Calculated properties

crystal  system  functional  remark  activation energy Ea referenced to the adsorbed state [eV]  ETS − E(separated reactants) [eV]
Ge(100)-(2×1), with one H on each dimer atom  reaction Ge-H* + BCl3 → Ge-BCl2* + HCl, 1.28 nm² cell  optB88-vdW//r²SCAN+rVV10  r2SCAN+rVV10 missed its lab check on barriers  1.34  0.95
native copper oxide modeled as Cu2O(100) with 5.6 bridging OH nm⁻²  reaction Ru(chd)(CO)3 → C9H7O3Ru* + H* (by C-H scission; Ru(chd)(CO)3 = tricarbonyl(1,3-cyclohexadiene)ruthenium), 1.43 nm² cell  HSE06-D3(BJ)//r²SCAN+rVV10  r2SCAN+rVV10 missed its lab check on barriers; a lower path may exist  2.18  1.32